First-principles data

* (C6H10O4N2)Cl2 (space group P-1, No. 2): r2SCAN+rVV10 shifted to the HSE06 gap refractive index at 589 nm (at 47° from c) 1.58, refractive index at 589 nm (at 44° from b) 1.87, refractive index at 589 nm (at 45° from a) 1.98
* C8H12MgN2O8 (space group P21/c, No. 14): r2SCAN+rVV10 energy above hull 128 meV/atom, cohesive energy 4.81 eV/atom, density 1.92 g/cm³
* Na2BiAuCl6 (space group P1, No. 1): r2SCAN+rVV10 band centre from the valence band top (filled shells, Cl 3p) -2.35 eV
* YRu4Sb12 (space group Im-3): r²SCAN reflectance (450 nm) 53 %, reflectance (550 nm) 50 %, reflectance (633 nm) 47 %, reflectance (650 nm) 47 %
* ZrCu3 (space group Fm-3m): r²SCAN states at the Fermi level per eV per atom of its element (Zr 4d) 1.54, states at the Fermi level per eV per atom of its element (Cu 3d) 0.16
* diplatinum silicide (space group P-62m, No. 189): r²SCAN permittivity at 633 nm (ε1) 15, permittivity at 633 nm (ε2) 29
* Ti2CTe (space group R3m): r²SCAN states at the Fermi level 0.23 per eV per atom
* NaSbBr4 (space group C2/c, No. 15): r2SCAN+rVV10 hole mass (along b) 1.2 m_e, hole mass (at 12° from c) 1.4 m_e, hole mass (at 12° from the normal to the bc plane) 6.7 m_e
* MgAu3 (space group I4/mmm, No. 139): r²SCAN field gradient Vzz (Mg) 0.09 ×10²¹ V/m², field gradient's asymmetry (Mg) 0.00, quadrupole coupling size (Mg) 0.448 MHz, highest NQR line (Mg) 0.134 MHz
* Ti3Mn8In (space group Cm, No. 8): r²SCAN field gradient Vzz (In) 4.08 ×10²¹ V/m², field gradient's asymmetry (In) 0.80, quadrupole coupling size (In) 76.2 MHz, highest NQR line (In) 12.0 MHz
* Cu9S5 (space group R-3m): r²SCAN width of hyperbolic range 0.17 eV, mean interband ε2 from 800 to 2500 nm 3.4
* FePt6Zn5 (space group Immm, No. 71): r²SCAN log moment slope with log volume 0.32, hydrostatic bulk modulus 199 GPa
* Na2BaPbSb2 (space group Pmc21), 121Sb Mössbauer spectrum: r2SCAN+rVV10 mean isomer shift against InSb 0.21 mm/s
* Hf4AlC2O (space group P-6m2, No. 187): r²SCAN resistivity times mean free path along worst axis 47.2 ×10⁻¹⁶ Ω m²
* Ti2AlC (space group R-3m, No. 166): r²SCAN mean interband ε2 from 800 to 2500 nm 26
* NaCdVO4 (space group Cmcm, No. 63): r²SCAN electrons per atom (filled shells, Cd 4d) 9.9, band centre from the valence band top (filled shells, Cd 4d) -6.58 eV, electrons per atom (filled shells, V 3d) 3.0, band centre from the valence band top (filled shells, V 3d) -2.91 eV, electrons per atom (filled shells, O 2p) 5.0, band centre from the valence band top (filled shells, O 2p) -1.82 eV
* Ho5Co4Si14 (space group P21/c, No. 14): r²SCAN formation energy -0.64 eV per atom
* UTcS3 (space group Pnma, No. 62): r²SCAN states at Fermi level with spin-orbit coupling 0.48 per eV per atom
* Cs2TlAlF6 (space group Fm-3m, No. 225): r²SCAN mean Bader charge (Cs) 0.92 e, mean Bader charge (Tl) 0.88 e, mean Bader charge (Al) 2.63 e, mean Bader charge (F) -0.89 e
* Ra4YIr3O12 (space group R-3m, No. 166): r²SCAN electrons per atom (filled shells, Y 4d) 1.4, band centre from the Fermi level (filled shells, Y 4d) -3.97 eV, electrons per atom (filled shells, Ir 5d) 6.6, band centre from the Fermi level (filled shells, Ir 5d) -4.16 eV, electrons per atom (filled shells, O 2p) 5.0, band centre from the Fermi level (filled shells, O 2p) -3.78 eV
* Y8GeAs3Te3 (space group R-3m, No. 166): r2SCAN+rVV10 volume 27.9 Å³ per atom
* Ca3Ce2UN6 (space group C2/m): r²SCAN nearest neighbours (U–N) 2.29 Å, nearest neighbours (Ce–N) 2.46 Å, nearest neighbours (Ca–N) 2.54 Å
* La4Ni2In3 (space group P2/m): r²SCAN width of hyperbolic range 0.00 eV, mean interband ε2 from 800 to 2500 nm 38
* Sr6YGa(BO3)6 (space group R-3, No. 148): r²SCAN shear modulus 48.4 GPa, Young's modulus 123 GPa, Poisson ratio 0.27, density 4.40 g/cm³, hydrostatic bulk modulus 89.4 GPa, universal anisotropy index 0.25